Relaxed structures from a DFT study of interstitial Cl at the perfect screw dislocation in Ge (Fd-3m)

They can include metastable forms and reference structures, such as a clean host or a free molecule. Learned potentials proposed many of the starting structures, and made any amorphous part.

The defect in the dipole's cell (ClGe576, charge -1), relaxed in r2SCAN:
577
Lattice="21.2816 -19.7002 2.0054 20.7081 19.7002 -2.014 0 0 16.0607" pbc="T T T"
Ge 30.176 10.223 -0.895
Ge 13.863 6.897 -0.664
Ge 27.835 7.026 -0.684
Ge 13.867 9.355 -0.739
Ge 27.829 9.477 -0.707
Ge 16.189 10.183 -0.604
Ge 16.193 12.636 -0.598
Ge 25.476 13.596 -0.584
Ge 18.548 6.128 -0.48
Ge 25.524 6.188 -0.495
Ge 20.86 6.976 -0.453
Ge 20.849 9.436 -0.515
Ge 23.164 10.285 -0.539
Ge 23.158 12.747 -0.51
Ge 18.502 13.493 -0.5
Ge 18.487 15.951 -0.394
Ge 20.791 16.811 -0.351
Ge 23.244 2.885 -0.259
Ge 18.574 3.67 -0.326
Ge 25.559 3.73 -0.321
Ge 34.097 2.528 -0.145
Ge 20.738 19.266 -0.12
Ge 16.447 0.368 -0.028
Ge 23.289 0.426 -0.045
Ge 14.19 -0.488 0.051
Ge 5.845 0.474 0.066
Ge 36.238 3.624 0.193
Ge 30.112 0.568 0.324
Ge 5.726 2.921 0.339
Ge 25.758 -3.666 0.412
Ge 14.112 -2.953 0.376
Ge 28.079 -2.817 0.551
Ge 8.055 3.667 0.608
Ge 11.832 -3.888 0.676
Ge 8.046 6.146 0.72
Ge 11.819 -6.31 0.765
Ge 30.458 -6.974 0.858
Ge 10.355 9.414 1
Ge 9.469 -7.005 1.145
Ge 31.383 6.833 1.096
Ge 10.358 6.947 1.083
Ge 31.372 9.341 1.056
Ge 32.776 -6.177 1.198
Ge 12.691 10.185 1.222
Ge 32.779 -3.698 1.279
Ge 28.989 6.268 1.324
Ge 26.664 10.293 1.336
Ge 7.059 -2.764 1.446
Ge 12.752 2.79 1.402
Ge 15.047 6.099 1.396
Ge 17.358 9.39 1.432
Ge 26.665 12.762 1.37
Ge 15.024 13.435 1.392
Ge 35.131 -2.989 1.491
Ge 29.094 3.855 1.457
Ge 17.366 6.932 1.496
Ge 24.35 7.008 1.508
Ge 24.34 9.468 1.453
Ge 19.673 10.234 1.487
Ge 19.665 12.692 1.511
Ge 21.977 13.542 1.516
Ge 4.745 -3.636 1.56
Ge 15.067 3.637 1.553
Ge 22.036 6.159 1.564
Ge 21.95 15.999 1.637
Ge 10.755 -0.572 1.671
Ge 35.056 -0.551 1.714
Cl 32.883 2.625 1.723
Ge 19.75 2.843 1.715
Ge 26.777 2.913 1.681
Ge 22.05 3.698 1.708
Ge 37.361 0.336 1.873
Ge 2.307 0.433 1.948
Ge 17.539 -0.468 2.041
Ge 24.397 -0.401 2.018
Ge 12.972 0.362 1.963
Ge 19.84 0.39 1.994
Ge 26.664 0.446 1.955
Ge 6.975 -0.333 2.103
Ge 20.087 -16.85 2.161
Ge 22.379 -15.989 2.231
Ge 37.376 2.794 2.159
Ge 22.24 -3.707 2.306
Ge 17.59 -2.926 2.279
Ge 22.323 -13.532 2.405
Ge 19.949 -7.013 2.435
Ge 22.265 -6.165 2.446
Ge 15.283 -3.774 2.385
Ge 24.548 -2.851 2.354
Ge 4.566 3.74 2.351
Ge 17.639 -12.785 2.465
Ge 24.636 -12.688 2.491
Ge 17.635 -10.322 2.525
Ge 24.631 -10.228 2.533
Ge 19.956 -9.474 2.476
Ge 15.292 -6.234 2.527
Ge 15.308 -13.627 2.565
Ge 26.954 -6.925 2.614
Ge 10.621 -2.895 2.617
Ge 26.948 -9.383 2.676
Ge 29.311 -3.649 2.686
Ge 9.203 3.005 2.748
Ge 12.972 -9.526 2.76
Ge 12.978 -7.07 2.757
Ge 29.291 -6.125 2.803
Ge 9.106 0.597 3.038
Ge 30.109 0.628 2.981
Ge 30.157 10.277 3.074
Ge 33.975 -7.062 3.208
Ge 8.286 -6.114 3.193
Ge 11.547 6.108 3.164
Ge 32.487 6.103 3.195
Ge 8.308 -3.644 3.291
Ge 31.632 -2.89 3.312
Ge 11.552 3.637 3.31
Ge 13.86 9.39 3.286
Ge 27.829 9.482 3.326
Ge 13.87 6.925 3.359
Ge 27.832 7.023 3.382
Ge 16.187 10.199 3.421
Ge 16.181 12.656 3.435
Ge 25.477 13.58 3.411
Ge 36.311 -3.823 3.489
Ge 30.086 3.007 3.538
Ge 18.543 6.116 3.529
Ge 25.512 6.194 3.518
Ge 20.849 9.425 3.495
Ge 23.164 10.273 3.469
Ge 23.161 12.733 3.497
Ge 18.495 13.501 3.523
Ge 38.605 -2.938 3.631
Ge 3.544 -2.838 3.621
Ge 16.259 2.807 3.62
Ge 25.523 3.733 3.642
Ge 20.856 6.966 3.553
Ge 18.475 15.959 3.635
Ge 23.222 2.882 3.732
Ge 18.568 3.657 3.679
Ge 20.779 16.816 3.677
Ge 38.572 -0.48 3.847
Ge 34.075 0.233 3.844
Ge 27.99 -0.339 3.915
Ge 40.869 0.384 3.922
Ge 20.707 19.271 3.938
Ge 3.384 -0.393 3.955
Ge 21.008 -0.434 4.031
Ge 16.308 0.361 3.992
Ge 23.292 0.427 4.01
Ge 5.64 0.461 4.05
Ge 13.989 -0.5 4.099
Ge 23.555 -16.812 4.214
Ge 18.947 -16.036 4.205
Ge 31.804 -0.563 4.242
Ge 36.283 3.646 4.208
Ge 18.76 -3.747 4.303
Ge 21.067 -2.89 4.281
Ge 18.84 -13.58 4.436
Ge 21.153 -12.727 4.429
Ge 18.78 -6.207 4.438
Ge 25.747 -3.647 4.427
Ge 14.109 -2.949 4.388
Ge 5.718 2.923 4.365
Ge 32.202 3.918 4.373
Ge 25.809 -13.505 4.501
Ge 21.139 -10.267 4.483
Ge 23.457 -9.423 4.526
Ge 16.464 -7.053 4.521
Ge 23.451 -6.961 4.478
Ge 28.063 -2.782 4.547
Ge 16.459 -9.519 4.557
Ge 25.77 -6.114 4.576
Ge 11.775 -3.694 4.647
Ge 34.186 2.544 4.637
Ge 14.109 -12.839 4.678
Ge 28.128 -12.691 4.682
Ge 14.136 -10.369 4.718
Ge 28.125 -10.235 4.699
Ge 7.995 3.857 4.67
Ge 11.771 -6.173 4.76
Ge 8 6.275 4.752
Ge 30.458 -6.993 4.879
Ge 30.452 -9.453 4.954
Ge 10.359 9.423 5.017
Ge 9.452 -6.959 5.133
Ge 10.354 6.962 5.092
Ge 31.282 7.133 5.126
Ge 31.295 9.553 5.083
Ge 32.811 -6.305 5.201
Ge 32.824 -3.886 5.264
Ge 12.688 10.202 5.268
Ge 26.646 10.322 5.346
Ge 7.071 -2.81 5.42
Ge 12.765 2.752 5.448
Ge 15.048 6.081 5.408
Ge 28.996 6.18 5.373
Ge 17.364 9.378 5.442
Ge 26.648 12.777 5.388
Ge 15.019 13.45 5.447
Ge 35.154 -3.075 5.503
Ge 28.839 3.691 5.541
Ge 17.369 6.919 5.51
Ge 24.334 7.007 5.522
Ge 24.335 9.468 5.467
Ge 19.68 10.229 5.499
Ge 19.675 12.689 5.521
Ge 21.99 13.54 5.525
Ge 4.755 -3.661 5.556
Ge 15.079 3.614 5.571
Ge 22.024 6.162 5.576
Ge 21.968 16 5.645
Ge 9.077 0.548 5.677
Ge 19.746 2.847 5.723
Ge 26.565 2.914 5.717
Ge 22.047 3.704 5.715
Ge 35.261 -0.661 5.758
Ge 37.469 0.346 5.895
Ge 26.826 0.468 5.942
Ge 17.538 -0.466 6.004
Ge 6.859 -0.383 5.965
Ge 24.511 -0.401 6.029
Ge 2.297 0.431 6.024
Ge 19.821 0.392 5.979
Ge 12.856 0.318 6.127
Ge 20.124 -16.859 6.175
Ge 22.406 -15.998 6.243
Ge 37.456 2.819 6.166
Ge 22.244 -3.7 6.325
Ge 17.586 -2.92 6.284
Ge 22.334 -13.54 6.422
Ge 15.282 -3.767 6.401
Ge 24.555 -2.847 6.38
Ge 4.55 3.738 6.376
Ge 17.666 -12.767 6.485
Ge 24.645 -12.694 6.508
Ge 17.65 -10.307 6.544
Ge 24.631 -10.236 6.548
Ge 19.966 -9.462 6.494
Ge 19.956 -7.004 6.455
Ge 15.295 -6.223 6.531
Ge 22.272 -6.158 6.463
Ge 15.354 -13.614 6.598
Ge 26.945 -6.956 6.623
Ge 9.208 2.871 6.615
Ge 12.951 -9.486 6.746
Ge 26.955 -9.421 6.684
Ge 12.972 -7.03 6.719
Ge 29.263 -3.667 6.671
Ge 29.266 -6.137 6.812
Ge 10.625 -3.024 6.781
Ge 31.7 -0.59 6.869
Ge 32.091 3.98 6.901
Ge 10.726 -0.614 7.06
Ge 34.069 2.592 7.142
Ge 32.443 6.363 7.118
Ge 30.123 10.34 7.137
Ge 8.266 -6.114 7.213
Ge 31.609 -3.003 7.178
Ge 11.528 6.101 7.171
Ge 33.97 -7.041 7.274
Ge 8.271 -3.648 7.334
Ge 11.516 3.628 7.292
Ge 13.869 9.351 7.293
Ge 27.807 9.507 7.325
Ge 13.865 6.894 7.367
Ge 27.794 7.057 7.356
Ge 16.194 10.173 7.433
Ge 16.199 12.624 7.443
Ge 25.483 13.593 7.441
Ge 18.551 6.125 7.549
Ge 25.49 6.201 7.535
Ge 20.855 9.432 7.515
Ge 23.17 10.28 7.488
Ge 23.165 12.742 7.517
Ge 18.506 13.49 7.533
Ge 36.288 -3.799 7.551
Ge 3.572 -2.844 7.624
Ge 33.916 0.207 7.613
Ge 16.282 2.816 7.647
Ge 29.988 2.969 7.605
Ge 20.863 6.972 7.575
Ge 18.489 15.95 7.639
Ge 38.588 -2.93 7.665
Ge 18.585 3.668 7.701
Ge 25.447 3.744 7.713
Ge 20.795 16.807 7.682
Ge 23.17 2.883 7.767
Ge 38.539 -0.473 7.91
Ge 20.739 19.263 7.912
Ge 3.532 -0.396 7.976
Ge 20.979 -0.434 8.022
Ge 16.451 0.371 8.001
Ge 23.276 0.425 7.981
Ge 40.822 0.39 7.976
Ge 14.193 -0.481 8.079
Ge 27.88 -0.362 8.07
Ge 5.846 0.472 8.097
Ge 36.104 3.604 8.117
Ge 19.009 -16.031 8.223
Ge 23.528 -16.812 8.261
Ge 18.754 -3.736 8.315
Ge 21.059 -2.887 8.294
Ge 21.163 -12.723 8.443
Ge 25.754 -3.663 8.444
Ge 14.115 -2.943 8.405
Ge 30.098 0.598 8.366
Ge 5.727 2.919 8.378
Ge 18.859 -13.58 8.45
Ge 25.81 -13.505 8.529
Ge 21.145 -10.266 8.497
Ge 23.46 -9.422 8.541
Ge 16.461 -7.036 8.535
Ge 23.45 -6.964 8.495
Ge 18.777 -6.195 8.451
Ge 16.462 -9.494 8.565
Ge 25.77 -6.126 8.589
Ge 28.07 -2.805 8.585
Ge 8.056 3.668 8.642
Ge 14.117 -12.763 8.669
Ge 14.13 -10.298 8.719
Ge 28.122 -10.216 8.746
Ge 11.834 -3.873 8.705
Ge 28.122 -12.669 8.751
Ge 11.814 -6.29 8.797
Ge 8.046 6.146 8.751
Ge 30.455 -6.973 8.888
Ge 30.458 -9.441 8.971
Ge 10.356 9.414 9.029
Ge 10.359 6.948 9.113
Ge 31.309 9.548 9.102
Ge 9.444 -6.923 9.171
Ge 32.77 -6.167 9.225
Ge 31.295 7.126 9.17
Ge 12.692 10.188 9.248
Ge 32.761 -3.684 9.305
Ge 12.759 2.792 9.432
Ge 15.051 6.097 9.427
Ge 28.955 6.319 9.357
Ge 26.656 10.308 9.377
Ge 26.662 12.774 9.408
Ge 15.017 13.457 9.411
Ge 35.089 -2.911 9.52
Ge 7.067 -2.772 9.471
Ge 28.852 3.898 9.547
Ge 17.372 6.925 9.53
Ge 24.338 7.015 9.549
Ge 17.365 9.381 9.464
Ge 24.336 9.474 9.491
Ge 19.68 10.23 9.518
Ge 19.672 12.688 9.54
Ge 21.984 13.536 9.546
Ge 4.752 -3.64 9.586
Ge 15.076 3.636 9.584
Ge 22.029 6.161 9.601
Ge 10.759 -0.569 9.701
Ge 26.616 2.93 9.723
Ge 21.958 15.993 9.665
Ge 34.955 -0.441 9.766
Ge 19.742 2.845 9.757
Ge 22.035 3.701 9.76
Ge 37.296 0.358 9.904
Ge 24.378 -0.405 10.047
Ge 2.308 0.431 9.98
Ge 12.977 0.364 9.994
Ge 19.842 0.391 10.026
Ge 26.632 0.459 9.985
Ge 17.542 -0.463 10.072
Ge 6.982 -0.338 10.129
Ge 20.072 -16.854 10.243
Ge 37.167 2.808 10.188
Ge 22.369 -15.993 10.293
Ge 22.234 -3.71 10.337
Ge 17.594 -2.919 10.31
Ge 22.325 -13.534 10.443
Ge 15.287 -3.761 10.415
Ge 24.539 -2.852 10.385
Ge 4.566 3.737 10.392
Ge 32.389 3.691 10.359
Ge 17.637 -12.791 10.482
Ge 24.637 -12.69 10.526
Ge 17.634 -10.325 10.547
Ge 19.953 -9.476 10.503
Ge 19.948 -7.014 10.465
Ge 22.262 -6.167 10.476
Ge 15.311 -13.643 10.579
Ge 24.63 -10.23 10.566
Ge 26.951 -6.927 10.645
Ge 15.297 -6.216 10.555
Ge 26.946 -9.385 10.707
Ge 29.299 -3.651 10.713
Ge 10.624 -2.888 10.653
Ge 12.964 -9.486 10.795
Ge 12.983 -7.039 10.787
Ge 29.286 -6.126 10.833
Ge 9.21 3.006 10.778
Ge 30.08 0.671 11.016
Ge 32.47 6.082 11.01
Ge 9.109 0.598 11.067
Ge 33.975 -7.058 11.23
Ge 8.281 -6.092 11.247
Ge 11.549 6.109 11.194
Ge 30.141 10.327 11.163
Ge 8.308 -3.629 11.335
Ge 31.613 -2.886 11.34
Ge 11.558 3.639 11.339
Ge 13.861 9.393 11.312
Ge 30.202 3.086 11.398
Ge 13.871 6.927 11.388
Ge 27.818 7.049 11.418
Ge 27.819 9.506 11.374
Ge 16.188 10.204 11.443
Ge 16.18 12.662 11.448
Ge 36.294 -3.79 11.495
Ge 20.85 9.425 11.531
Ge 23.165 10.273 11.509
Ge 23.162 12.732 11.534
Ge 18.496 13.504 11.545
Ge 25.477 13.581 11.451
Ge 3.552 -2.843 11.65
Ge 18.545 6.114 11.566
Ge 25.505 6.206 11.56
Ge 20.858 6.966 11.594
Ge 38.595 -2.925 11.652
Ge 16.261 2.808 11.659
Ge 18.571 3.656 11.725
Ge 25.494 3.746 11.724
Ge 18.476 15.965 11.65
Ge 20.783 16.817 11.697
Ge 23.206 2.886 11.795
Ge 38.558 -0.463 11.851
Ge 27.974 -0.328 11.936
Ge 33.946 0.414 11.904
Ge 40.857 0.39 11.941
Ge 20.711 19.273 11.95
Ge 3.392 -0.399 11.982
Ge 16.311 0.362 12.025
Ge 23.289 0.429 12.047
Ge 13.992 -0.498 12.132
Ge 21.007 -0.433 12.066
Ge 5.648 0.454 12.078
Ge 18.806 -16.042 12.237
Ge 23.553 -16.815 12.262
Ge 18.761 -3.744 12.334
Ge 21.067 -2.888 12.314
Ge 31.753 -0.564 12.282
Ge 33.634 2.882 12.303
Ge 36.01 3.628 12.299
Ge 14.112 -2.945 12.421
Ge 5.731 2.917 12.395
Ge 18.822 -13.584 12.461
Ge 25.809 -13.507 12.535
Ge 21.141 -12.734 12.457
Ge 21.131 -10.272 12.512
Ge 16.467 -7.047 12.547
Ge 23.448 -6.964 12.509
Ge 18.781 -6.203 12.467
Ge 25.744 -3.646 12.456
Ge 16.46 -9.51 12.575
Ge 23.451 -9.426 12.556
Ge 25.768 -6.115 12.606
Ge 28.059 -2.775 12.571
Ge 14.098 -12.824 12.659
Ge 28.128 -12.691 12.714
Ge 14.145 -10.362 12.73
Ge 28.126 -10.234 12.73
Ge 11.778 -3.688 12.683
Ge 8.004 3.857 12.699
Ge 11.773 -6.164 12.8
Ge 8.002 6.276 12.782
Ge 30.461 -6.991 12.906
Ge 30.454 -9.451 12.984
Ge 10.361 9.425 13.046
Ge 10.355 6.964 13.122
Ge 31.338 6.981 13.068
Ge 31.336 9.437 13.086
Ge 9.446 -6.922 13.204
Ge 32.816 -6.302 13.225
Ge 32.825 -3.882 13.278
Ge 12.69 10.205 13.295
Ge 15.046 6.083 13.439
Ge 29.023 6.163 13.371
Ge 26.646 10.325 13.396
Ge 26.647 12.779 13.432
Ge 35.138 -3.017 13.496
Ge 7.074 -2.814 13.466
Ge 12.764 2.751 13.48
Ge 29.016 3.683 13.507
Ge 17.366 6.923 13.54
Ge 17.36 9.384 13.469
Ge 24.335 9.47 13.511
Ge 19.676 10.233 13.529
Ge 19.671 12.694 13.548
Ge 15.019 13.462 13.452
Ge 4.756 -3.661 13.593
Ge 15.076 3.615 13.604
Ge 22.03 6.162 13.618
Ge 24.341 7.009 13.568
Ge 21.986 13.544 13.556
Ge 35.258 -0.58 13.697
Ge 9.079 0.546 13.708
Ge 26.696 2.924 13.724
Ge 21.964 16.004 13.672
Ge 19.75 2.847 13.773
Ge 22.054 3.704 13.777
Ge 37.479 0.351 13.914
Ge 17.538 -0.468 14.039
Ge 6.862 -0.387 14
Ge 2.301 0.431 14.044
Ge 19.822 0.391 14.016
Ge 26.835 0.471 13.969
Ge 24.518 -0.395 14.061
Ge 20.053 -16.852 14.188
Ge 12.855 0.317 14.159
Ge 37.344 2.811 14.171
Ge 22.359 -16 14.266
Ge 17.585 -2.923 14.316
Ge 15.281 -3.774 14.434
Ge 22.247 -3.698 14.356
Ge 24.559 -2.843 14.41
Ge 4.551 3.737 14.392
Ge 22.322 -13.542 14.45
Ge 17.644 -12.77 14.499
Ge 24.637 -12.697 14.538
Ge 19.958 -9.465 14.522
Ge 19.954 -7.006 14.484
Ge 22.271 -6.158 14.494
Ge 32.51 3.613 14.523
Ge 15.328 -13.616 14.596
Ge 17.639 -10.31 14.565
Ge 24.627 -10.239 14.578
Ge 15.294 -6.232 14.561
Ge 9.211 2.87 14.645
Ge 26.953 -9.422 14.714
Ge 12.973 -7.05 14.749
Ge 26.947 -6.957 14.652
Ge 29.273 -3.667 14.696
Ge 12.965 -9.512 14.768
Ge 29.27 -6.138 14.839
Ge 10.624 -3.026 14.817
Ge 31.731 -0.612 14.921
Ge 32.532 6.067 14.975
Ge 10.726 -0.616 15.092
Ge 31.628 -3.022 15.21
Ge 11.527 6.103 15.201
Ge 33.972 -7.038 15.299
Ge 8.27 -6.118 15.282
Ge 11.515 3.63 15.323
Ge 8.271 -3.65 15.389
Ge 36.292 -3.785 15.538
Ge 30.251 2.898 15.501
Ge 33.996 0.116 15.64
Ge 38.596 -2.931 15.682
Ge 3.568 -2.842 15.655
Ge 16.273 2.815 15.68
Ge 38.563 -0.477 15.922
Ge 3.53 -0.394 16.004
Ge 40.84 0.391 15.989
Ge 20.987 -0.432 16.056
Ge 27.889 -0.381 16.089
Ge 18.923 -16.03 16.235
Ge 23.528 -16.81 16.267
Ge 18.755 -3.739 16.346
Ge 21.062 -2.887 16.325
Ge 18.83 -13.577 16.473
Ge 21.146 -12.729 16.47
Ge 21.136 -10.27 16.526
Ge 23.449 -6.967 16.525
Ge 18.775 -6.2 16.482
Ge 25.81 -13.506 16.555
Ge 16.462 -9.508 16.596
Ge 23.454 -9.426 16.57
Ge 16.459 -7.047 16.566
Ge 25.77 -6.129 16.618
Ge 14.139 -12.799 16.667
Ge 28.122 -12.669 16.78
Ge 14.135 -10.329 16.75
Ge 28.122 -10.216 16.775
Ge 30.459 -9.442 17.001
